DFT results

Cu_i in Si-rich a-SiN:H with 13 at.% H, q = -1, ensemble mean over amorphous models, lowest-energy site in each; r²SCAN (remark: this method missed its lab check; the glass is a bond-switching model; the guest binds to a flaw of the glass in some cells); distance between Cu and the closest atom 1.79 Å
interstitial Cu in amorphous La<sub>2</sub>Si<sub>2</sub>O<sub>7</sub>, q = 0, ensemble mean over amorphous models, lowest-energy site in each; r²SCAN (remark: this method missed its lab check; a learned potential made the glass; charge or spin leaves the guest in some cells); distance between Cu and the closest atom 1.95 Å
interstitial Cu in amorphous Zn<sub>2</sub>SiO<sub>4</sub>, q = +2, ensemble mean over amorphous models, lowest-energy site in each; r²SCAN (remark: this method missed its lab check; a learned potential made the glass); distance between Cu and the closest atom 1.83 Å
Mo (Im-3m), Cu on Mo's site at the ⟨100⟩ edge dislocation, Burgers vector ⟨100⟩, line along ⟨011⟩, glide plane (011), one defect per 8.9 Å of line; GGA-PBEsol; d<sub>NN</sub>(Cu) in the bulk 2.73 Å; net charge on the copper atom from Löwdin population analysis, in the bulk 0.59 e
interstitial Cu in amorphous Ge<sub>2</sub>As<sub>3</sub>Se<sub>5</sub>, q = 0, ensemble mean over amorphous models, lowest-energy site in each; r²SCAN (remark: this method missed its lab check; a learned potential made the glass; the guest binds to a flaw of the glass in some cells; charge or spin leaves the guest in some cells); distance between Cu and the closest atom 2.34 Å
an extra Cu atom in organosilicate glass (SiCOH) with one methyl group to each Si, charge +2, mean over cells' lowest sites; r²SCAN (remark: this method missed its lab check; the glass is a bond-switching model); distance between Cu and the closest atom 1.94 Å
an extra Cu atom in amorphous SiO2, charge +1, mean over cells' lowest sites; r²SCAN (remark: this method missed its lab check; a learned potential made the glass); distance between Cu and the closest atom 1.91 Å
GaN (P6<sub>3</sub>mc), interstitial Cu at the threading mixed (a+c) dislocation, slip vector 1/3⟨11-23⟩, slip plane (1-100), line sense [0001], minimum-energy core found, single defect in a cell 10.4 Å long along the line; r²SCAN; shortest bond length of Cu at the dislocation core in the +1 charge state 1.92 Å; Löwdin charge on Cu at the dislocation core in charge state +1 1.10 e; distance from the dislocation core center to the most stable site, q = +1 4.1 Å; excess Voronoi volume of its most stable site in the clean dislocation core, for charge state +1 9.5 %
Ge (Fd-3m), Cu on Ge's site at the 90° Shockley partial, Burgers vector 1/6⟨112⟩, line along ⟨110⟩, glide plane (111), core structure: glide set, with the double-period reconstruction, one defect per 16.1 Å of line; r²SCAN; shortest bond length of Cu at the dislocation core in the -1 charge state 2.33 Å; Löwdin charge on Cu at the dislocation core in charge state -1 0.78 e; distance from the dislocation core center to the most stable site, q = -1 1.0 Å; excess Voronoi volume of its most stable site in the clean dislocation core, for charge state -1 2.6 %
an extra Cu atom in porous organosilicate glass (SiCOH) with two methyl groups to three Si, charge -1, mean over cells' lowest sites; r²SCAN (remark: this method missed its lab check; the glass is a bond-switching model); distance between Cu and the closest atom 1.65 Å
interstitial Cu in amorphous Si<sub>2</sub>N<sub>2</sub>O, q = +2, ensemble mean over amorphous models, lowest-energy site in each; r²SCAN (remark: this method missed its lab check; a learned potential made the glass; the guest binds to a flaw of the glass in some cells); distance between Cu and the closest atom 1.94 Å
interstitial Cu in amorphous HfO<sub>2</sub>, q = -1, ensemble mean over amorphous models, lowest-energy site in each; r²SCAN (remark: this method missed its lab check; a learned potential made the glass; charge or spin leaves the guest in some cells); distance between Cu and the closest atom 1.96 Å
interstitial Cu in organosilicate glass (SiCOH) with CH<sub>2</sub> making up a quarter of the inter-silicon bridges, q = +2, ensemble mean over amorphous models, lowest-energy site in each; r²SCAN (remark: this method missed its lab check; the glass is a bond-switching model; an electronic state is unsure); distance between Cu and the closest atom 1.90 Å
an extra Cu atom in amorphous La2Hf2O7, charge +2, mean over cells' lowest sites; r²SCAN (remark: this method missed its lab check; a learned potential made the glass); distance between Cu and the closest atom 1.88 Å
AsGa (F-43m), Cu on Ga's site at the As core of the 90° Shockley partial, Burgers vector 1/6⟨112⟩, line along ⟨110⟩, glide plane (111), core structure: glide set, with the double-period reconstruction, one defect per 16.0 Å of line; r²SCAN; nearest-neighbour distance of Cu in the bulk, charge state -2 2.35 Å; Lowdin charge of Cu, bulk defect in charge state -2 0.74 e
W (Im-3m), Cu on W's site at the 1/2⟨111⟩ screw dislocation, b = 1/2⟨111⟩, line direction ⟨111⟩, defect spacing of 8.2 Å along the line; GGA-PBEsol; d<sub>NN</sub>(Cu) in the bulk 2.73 Å; net charge on the copper atom from Löwdin population analysis, in the bulk 0.65 e
interstitial Cu in amorphous HfAl<sub>2</sub>O<sub>5</sub>, q = +1, ensemble mean over amorphous models, lowest-energy site in each; r²SCAN (remark: this method missed its lab check; a learned potential made the glass); distance between Cu and the closest atom 1.94 Å
interstitial Cu impurity in hydrogenated silicon carbonitride dielectric (amorphous SiCN:H, [H] = 21 at.%), q = +2, ensemble mean over amorphous models, lowest-energy site in each; r²SCAN (remark: this method missed its lab check; the glass is a bond-switching model; the guest binds to a flaw of the glass in some cells; an electronic state is unsure); distance between Cu and the closest atom 1.73 Å
an extra Cu atom in amorphous In2O3, charge +2, mean over cells' lowest sites; r²SCAN (remark: this method missed its lab check; a learned potential made the glass); distance between Cu and the closest atom 1.92 Å
interstitial Cu in amorphous Na<sub>2</sub>Si<sub>2</sub>O<sub>5</sub>, q = -1, ensemble mean over amorphous models, lowest-energy site in each; r²SCAN (remark: this method missed its lab check; a learned potential made the glass); distance between Cu and the closest atom 1.91 Å
Si (Fd-3m), interstitial Cu at the 90° Shockley partial, Burgers vector 1/6⟨112⟩, line along ⟨110⟩, glide plane (111), core structure: glide set, with the single-period reconstruction, one defect per 15.4 Å of line; r²SCAN; nearest-neighbour distance of Cu in the bulk, charge state +1 2.42 Å; Lowdin charge of Cu, bulk defect in charge state +1 0.88 e